Calculated properties

Crystal, Symmetry, Method, Surface energy [J/m2]
Al2GaIr4(105) surface, #139, r²SCAN, 2.1
Hf8N7(11-20) surface, #164, r²SCAN, 2.5